Within rev-vdW-DF2 on r2SCAN+rVV10 geometries, the reaction Ge-Ge + HF → Ge-F + H-Ge of one molecule with one Ge-Ge bond in amorphous-phase GeSe (at one 2.5 Å bond picked for a low product, with the attacked Ge bonded to 3 Se and 1 Ge, and the leaving Ge to 4 Ge at angles of 82°, 107° and 112° to the bond) (remark: barely checked against measurements; a learned potential made the glass; probably about 0.2 eV too low, to judge by coupled cluster on molecules) is found to have a transition-state energy relative to the gas-phase molecule and pristine glass of 1.29 eV and an E<sub>a</sub> (from the molecule's lowest state next to the bond) of 1.14 eV.
Within PBEsol, Zn diffusion along the Σ3 (111)[1-10] symmetric tilt grain boundary in fcc Rh (remark: the same calculation in r2SCAN missed its lab check) is found to have a segregation energy from the Rh lattice interior, most stable bulk site as reference (negative = stable segregation) of -0.11 eV.
Zr(cyclo[C(CH2)CHCHCHCH]) adsorbed on Al-terminated D023-ZrAl3(110) was studied in optB88-vdW//rev-vdW-DF2 (remark: the same calculation in rev-vdW-DF2 missed its lab check), where its formation energy (reference species: Zr(s), CH<sub>4</sub>(g), H<sub>2</sub>(g)) equals 4.42 eV.
The vacancy-F pair (V<sub>O</sub>–F<sub>O</sub>) in polar orthorhombic HfO<sub>2</sub> (Pca2<sub>1</sub>) (charge 0, spin 1/2, on the O site with 3 Hf at a mean 2.10 Å and the O site with 4 Hf at a mean 2.18 Å, about C1 symmetry, nucleus: Hf with 6 O at 2.09 to 2.23 Å, 3.33 Å from the atom with the most spin) was studied in PBEsol on HSE06 geometries (remark: the electron may be partly the host's own), where its Voronoi spin population of the atom equals 0.159 electrons.
A Zn atom (bonded to 3 O and 1 H; to 3 O without the defect; 1.78 Å from the defect) at an O vacancy holding one H (charge -1; as H on metal; the missing O was bonded to 2 Ga and 1 Zn; nearest metals Ga at 1.5 Å, Ga at 1.7 Å, Zn at 2.1 Å, Zn at 3.2 Å and Zn at 3.4 Å) in amorphous In-Ga-Zn oxide (In:Ga:Zn = 1:1:2) was studied in LAK on r2SCAN geometries (remark: such values missed their lab check; a learned potential made the glass; metals trap two of the electrons, and in HSE06 such forms are almost never as stable as charge +1), where its ⁶⁷Zn NQCC (C_Q) equals 36.8 MHz.
Sn_2 on ML 1T-SnS<sub>2</sub> (lowest form found, unreacted with the surface) was studied in PBEsol (remark: the same calculation in r2SCAN+rVV10 missed its lab check; the program warned about an electronic state), where its energy released per atom on forming the adsorbed cluster from free gas-phase atoms (positive if exothermic) equals 2.84 eV.
An O atom (bonded to H and P; donating an H bond to O; O-P 1.57 Å) of intact adsorbed BuPO3H2 on hydroxylated anatase TiO2(001), with 4.7 terminal OH per nm² (coverage 0.78 per nm²) was studied in HSE06 ΔSCF on r2SCAN+rVV10 geometries (remark: its lab check passed, but had no case like this; the real surface's full reconstruction is left out), where its binding energy E<sub>b</sub> of the oxygen 1s level with respect to the vacuum level of the surface without adsorbates (calibrated to one measured line) equals 538.55 eV and its O 1s relative binding energy (substrate line set to zero) equals 2.79 eV.
An O atom (bonded to 4 Zn; 2.61 Å from the defect) at an O vacancy holding one H (charge +1; as H on metal; the missing O was bonded to 4 Zn; nearest metals Zn at 1.9 Å, Zn at 2.0 Å, Zn at 2.2 Å, Zn at 2.3 Å and Zn at 2.7 Å) in amorphous In-Zn oxide (In:Zn = 1:5) was studied in r²SCAN (remark: such values missed their lab check; a learned potential made the glass), where its ¹⁷O C_Q equals -3.17 MHz and its asymmetry parameter η of the electric field gradient tensor equals 0.73.
Within r2SCAN+rVV10//rev-vdW-DF2, CH<sub>3</sub>CH<sub>2</sub>I* dissociation to CH<sub>2</sub>CH<sub>2</sub>I* and H* on Ir(111) with 1.9 preadsorbed methylcyclopentadienyl groups per nm² (1.61 nm² cell) (remark: not checked against measurements) is found to have a reaction energy with each species adsorbed separately of -0.16 eV.
water attack that cleaves the Ge–N bond of the oxidized germanium nitride surface model GeF<sub>3</sub>-NH<sub>2</sub> in an aqueous medium (3 further explicit waters, in pure water, associative path) was studied in ωB97M-V/SMD//B3LYP-D4 (remark: this method missed its lab check), where its ΔG (separated reactants → TS4, Ge–O bond forms, T = 25 °C) equals -45.7 kJ/mol, its ΔG of adduct intermediate IM4 with respect to the separate reactants at 25 °C equals -80.1 kJ/mol, its Gibbs energy of the fifth transition state relative to the separated reactants, Ge-N breaks and H transfer, 25 °C equals -0.5 kJ/mol and its relative Gibbs energy of the post-reaction complex (25 °C, separated reactants as zero) equals -86.7 kJ/mol.
Within DD-PBE0 on HSE06 geometries, Ni on Si's site in 3C-SiC (F-43m) (3C polytype, charge 0, spin 1, about Cs symmetry, nucleus: C with 4 Si at 1.88 to 1.89 Å, 4.76 Å from the atom with the most spin, mean of 4 alike) is found to have a ¹³C Fermi contact term a of 5.62 MHz, a b(¹³C) (where A∥ = a + 2b) of 1.30 MHz and a Voronoi spin population of the atom of 0.022 electrons.
Within LAK on r2SCAN geometries, an O atom (bonded to 2 Ga and 1 Zn; 2.89 Å from the defect) at an O vacancy (charge 0; the missing O was bonded to 1 In and 2 Ga; nearest metals Ga at 1.5 Å, In at 1.9 Å, Ga at 2.2 Å, Ga at 3.4 Å and Ga at 3.5 Å) in a-InGaZnO (In:Ga:Zn = 3:2:1) (remark: such values missed their lab check; a learned potential made the glass) is found to have a ¹⁷O C_Q of 4.99 MHz.